Computed values

Calculations on a free-standing (010) film of 6 cation layers cut from polar orthorhombic (Pca21) HfO2 (polar axis c, with 2 × (O replaced by NH) on each face per 26 Å² cell) with PBEsol on r2SCAN+rVV10 geometries (remark: not checked against measurements; sensitive to the arrangement of H) yield a vacuum-level difference ΔE_vac between the two sides (absolute value) of 0.01 eV. With LDA on r2SCAN+rVV10 geometries, we obtain for a substrate-free ZrO₂ film 5 cation layers thick, cut parallel to the (101) plane of the tetragonal P42/nmc crystal (indexed on a 3.6 × 3.6 × 5.2 Å cell, with 3 HCl taken up on each face per 45 Å² cell) (remark: not checked against measurements; sensitive to the arrangement of H) a vacuum-level difference ΔE_vac between the two sides (absolute value) of 0.00 eV. Calculations on an isolated slab with 8 metal-atom layers built from bulk P21/c Hf₀.₅Zr₀.₅O₂ in the (-101) orientation (Hf and Zr in alternate planes, with 3 HCl taken up on each face per 35 Å² cell) with LDA on r2SCAN+rVV10 geometries (remark: not checked against measurements; sensitive to the arrangement of H) yield a vacuum-level difference ΔE_vac between the two sides (absolute value) of 0.01 eV.